DFT results

NiAs-type CrSb(11$\bar{2}$0) slab, d$_{slab}$ = 8.0 Å by DFT-PBE => surface formation energy 1.02 J m⁻²
ZrPdSn(1 1 0) slab (F$\bar{4}$3m), d$_{slab}$ = 11.2 Å by DFT-PBEsol => surface formation energy 1.92 J m⁻²
PdTeSe(11$\bar{2}$0) slab (P3m1), d$_{slab}$ = 5.8 Å by DFT-PBEsol => surface formation energy 0.73 J m⁻²
Pb$_{2}$TeS(11$\bar{2}$0) slab (R$\bar{3}$m), d$_{slab}$ = 6.7 Å by DFT-PBE => surface formation energy 0.46 J m⁻²
IrPdGe (P4/nmm), (100) surface, 9.7 Å film by DFT-PBE => surface formation energy 1.35 J m⁻²
CoAl(10$\bar{1}$0) slab (R$\bar{3}$m), d$_{slab}$ = 5.4 Å by DFT-PBE (remark: doubtful: it includes the strain energy of another functional's geometry) => surface formation energy 1.91 J m⁻²
ε-Ti$_{2}$N(1 0 0) slab, d$_{slab}$ = 5.0 Å by DFT-PBEsol (remark: doubtful: it includes the strain energy of another functional's geometry) => surface formation energy 3.13 J m⁻²
CrS$_{2}$(1 1 0) slab (I$\bar{4}$2d), d$_{slab}$ = 7.2 Å by DFT (LDA) (remark: doubtful: the cells may differ in a second way, such as a distortion that only some of them made, so their differences needn't come from the stated change) => surface formation energy -0.04 J m⁻²
Ba2PCl (R-3m), (11-20) surface, 11.4 Å film by MACE-MPA-0 (machine-learned potential) => surface formation energy 0.58 J m⁻²
MoNiSi(1 1 0) slab (F$\bar{4}$3m), d$_{slab}$ = 5.9 Å by PET-OMat-S (machine-learned potential) => surface formation energy 1.59 J m⁻²
ZrRuN$_{2}$(11$\bar{2}$0) slab (R$\bar{3}$m), d$_{slab}$ = 5.0 Å by DFT-PBE => surface formation energy 2.82 J m⁻²
Mg$_{2}$ZnS$_{3}$(11$\bar{2}$0) slab (P$\bar{3}$m1), d$_{slab}$ = 9.1 Å by revPBE (remark: doubtful: it includes the strain energy of another functional's geometry) => surface formation energy 0.65 J m⁻²